Computed values

crystal & symmetry & case & method & remark & surface energy [J/m²] & experiment \\
\hline
MoSi$_{3}$C$_{4}$ & P3m1 & (11$\bar{2}$0)-oriented surface, t$_{film}$ = 6.2 Å & vdW-DF-C09 & doubtful: it includes the strain energy of another functional's geometry & 2.78 & - \\
MoW$_{2}$ & I4/mmm & (001)-oriented surface, t$_{film}$ = 18.9 Å & WC & doubtful: it includes the strain energy of another functional's geometry & 4.30 & - \\
WC-type MoN & P-6m2 & (11-20) surface, 10.1 Å film & PBEsol & doubtful: it includes the strain energy of another functional's geometry & 2.23 & - \\
VRu$_{3}$Zr$_{3}$Si$_{2}$ & P$\bar{6}$2m & (10$\bar{1}$0)-oriented surface, t$_{film}$ = 17.2 Å & MACE-MPA-0 (machine-learned potential) & - & 2.37 & - \\
GaInAlPSb$_{2}$ & C222$_{1}$ & (110)-oriented surface, t$_{film}$ = 5.7 Å & LDA & doubtful: it includes the strain energy of another functional's geometry & 0.68 & - \\
tetragonal InAgSe$_{2}$ & - & (110)-oriented surface, t$_{film}$ = 8.6 Å & PBE & doubtful: it includes the strain energy of another functional's geometry & 0.27 & - \\
SiC & Cm & (010)-oriented surface, t$_{film}$ = 7.2 Å & PBEsol & - & 1.13 & SiC (phase not stated): mean surface energy 2.8 J/m² (ceramic) \\
GaMnNi$_{2}$ & I4/mmm & (100)-oriented surface, t$_{film}$ = 3.7 Å & PBE & doubtful: it includes the strain energy of another functional's geometry & 1.68 & - \\
Au & - & (110)-oriented surface, t$_{film}$ = 13.3 Å & PET-OMAD-S (machine-learned potential) & - & 1.22 & Au (fcc, Fm-3m): mean surface energy 1.4 J/m² (solid surface tension) \\
cubic SnTe & - & (110)-oriented surface, t$_{film}$ = 11.3 Å & revPBE & doubtful: it includes the strain energy of another functional's geometry & 0.24 & - \\
Cd3SSeTe(100) slab & Imm2, No. 44 & 4.4 Å thin film & r2SCAN & doubtful: it includes the strain energy of another functional's geometry & 0.29 & - \\
rutile-type IrO$_{2}$ & - & (001)-oriented surface, t$_{film}$ = 6.4 Å & MACE-MPA-0 (machine-learned potential) & - & 2.04 & - \\
Fe2PtNi & Pmmm & (110) surface, 8.5 Å film & optB88-vdW & doubtful: it includes the strain energy of another functional's geometry & 2.28 & - \\
MoZrP & P$\bar{6}$2m & (10$\bar{1}$0)-oriented surface, t$_{film}$ = 17.9 Å & PBEsol & - & 2.48 & - \\
ordered Zr$_{0.5}$Ti$_{0.5}$Si$_{2}$ & Amm2 & (010)-oriented surface, t$_{film}$ = 7.2 Å & rVV10 & doubtful: it includes the strain energy of another functional's geometry & 1.96 & - \\
tetragonal zircon VBiO$_{4}$ & I4$_{1}$/amd & (110)-oriented surface, t$_{film}$ = 5.2 Å & PBE & - & 0.35 & - \\
Ni$_{2}$B & I4/mcm & (100)-oriented surface, t$_{film}$ = 5.0 Å & r2SCAN & - & 2.86 & - \\
AgLi$_{3}$Cl$_{3}$Br & I4mm & (100)-oriented surface, t$_{film}$ = 7.8 Å & MACE-MPA-0+D3(BJ) (machine-learned potential) & - & 0.34 & - \\
SnSeS & Imma & (110)-oriented surface, t$_{film}$ = 10.8 Å & PET-MAD-S 1.6 (machine-learned potential) & - & 0.36 & - \\
anatase-type ZrO$_{2}$ & - & (001)-oriented surface, t$_{film}$ = 16.2 Å & PW91 & doubtful: it includes the strain energy of another functional's geometry & 1.09 & ZrO2 (monoclinic, P21/c): mean surface energy 3.4 J/m² (surface enthalpy, anhydrous surface, averaged over facets, calorimetry on nanoparticles) \\
AlGaInSb$_{3}$ & Imm2 & (100)-oriented surface, t$_{film}$ = 11.1 Å & PBEsol+D3 & doubtful: it includes the strain energy of another functional's geometry & 0.69 & - \\
Li2AgP & P63/mmc & (0001) surface, 7.7 Å film & PW91 & - & 0.44 & - \\
SnZnN$_{2}$ & P3m1 & (11$\bar{2}$0)-oriented surface, t$_{film}$ = 6.8 Å & LDA & doubtful: it includes the strain energy of another functional's geometry & 1.42 & - \\
ordered Mg$_{0.5}$Cd$_{0.5}$Se & R3m & (11$\bar{2}$0)-oriented surface, t$_{film}$ = 4.3 Å & PBEsol & doubtful: it includes the strain energy of another functional's geometry & 0.36 & - \\
zinc-blende InSb & F-43m & (110) surface, 13.8 Å film & revPBE & doubtful: it includes the strain energy of another functional's geometry & 0.31 & - \\
Ga$_{3}$As$_{2}$Sb & Cc & (010)-oriented surface, t$_{film}$ = 7.1 Å & PBEsol & - & 0.52 & - \\
orthorhombic PtSi & - & (001)-oriented surface, t$_{film}$ = 12.0 Å & LDA (VWN) & doubtful: it includes the strain energy of another functional's geometry & 1.81 & - \\
Ni2GaAl & Fm-3m & (110) surface, 4.1 Å film & r2SCAN & - & 1.59 & - \\
CdBiS2Br & C2/m & (010) surface, 8.0 Å film & PET-MAD-S 1.6 (machine-learned potential) & - & 0.35 & - \\
BaCoMnGe2 & Fdd2 & (010) surface, 5.3 Å film & r2SCAN & doubtful: it includes the strain energy of another functional's geometry & 0.86 & - \\
ordered CdS$_{0.5}$Se$_{0.5}$ & R3m & (11$\bar{2}$0)-oriented surface, t$_{film}$ = 8.4 Å & PET-OMAD-S+D3(BJ) (machine-learned potential) & - & 0.58 & - \\
LuRbSe$_{2}$ & R$\bar{3}$m & (11$\bar{2}$0)-oriented surface, t$_{film}$ = 8.3 Å & PBEsol & doubtful: it includes the strain energy of another functional's geometry & 0.53 & - \\